Computed values

Li5YS4 (lithium yttrium sulfide) [No. 12] by r2SCAN+rVV10 → incompressibility 51 GPa
Cu2In2S3Se [No. 5] by HSE06 with independent particles, at long wavelengths → Δn(ω→0) (IPA on HSE06 bands) 0.035, independent-particle refractive index n(λ → ∞) from the HSE06 band structure 2.54
Ba2Ti2O5 (barium titanium oxide) [No. 123] by r2SCAN meta-GGA → photon-energy span of the hyperbolic band 0.00 eV, C* (CIE L*C*h) 6, L* 45, a* -2, CIELAB b* -6, lowest plasma energy ħω_p over all polarisations 0.84 eV
CN2Sc6 [No. 12] by anisotropic Eliashberg theory in r2SCAN → r2SCAN superconducting critical temperature from the anisotropic Eliashberg equations 0.0 K
Cu2BeGeS4 [I-42m], gap: HSE06, wavelength: 589, thickness: 500 by an independent-particle absorption spectrum (r2SCAN, shifted to HSE06's gap) → calculated absorption onset offset E_onset − Eg 0.12 eV, RI at 589 nm 2.87, birefringence at 589 nm 0.220
LiTi3O6 (lithium titanium oxide) [No. 15] by r2SCAN meta-GGA (remark: the magnetic order is undecided) → net magnetic moment μ 0.1 μB per atom
Ca2Ga4Si5O18 [Cccm] by r2SCAN meta-GGA → enthalpy of formation -2.8 eV atom⁻¹
LiPu4Ir3 [I4/mcm] by r2SCAN meta-GGA → shear modulus 25 GPa, modulus of elasticity 69 GPa
PbLu2Te4 [P2/m] by HSE06 hybrid DFT → calculated band gap Eg 1.7 eV
sphalerite (SZn) by r2SCAN, Reuss's bound at 300 K → r2SCAN Reuss-averaged bulk modulus at 300 K 76.2 GPa; vs expt.: bulk modulus = 77 GPa (zincblende)
Ag2BGaO4 [No. 82] by HSE06 hybrid DFT → calculated band gap Eg 2.1 eV
ReGe2 (rhenium germanide) [No. 12] by r2SCAN meta-GGA → majority-minus-minority spin polarisation of the current 0.00 %, ωp,min over all directions 1.33 eV, largest plasma energy ħω_p along any direction 2.44 eV, ρλ 38.7 10⁻¹⁶ Ω m², ρλ along the best axis 24.3 10⁻¹⁶ Ω m², resistivity × electron MFP, worst axis 60.0 10⁻¹⁶ Ω m²